DFT results

We ran HSE06 on cubic PtRu$_3$ (space group Pm$\bar{3}$m) and found that its lowest optical-branch frequency at the BZ center (negative for an imaginary mode) is 138.7 cm-1.
When tetragonal Y$_2$ZnAl (space group P4/mmm) is calculated with PBEsol, the lowest optical-branch frequency at the BZ center (negative for an imaginary mode) is 117.0 cm-1, the phonon-limited basal-plane resistivity at room temperature is 38.15 micro-ohm cm, the ρ$_c$ (phonon-limited, 300 K) is 41.41 micro-ohm cm, the EPC constant λ is 0.340 and the electronic mean free path at room temperature is 5.655 nm.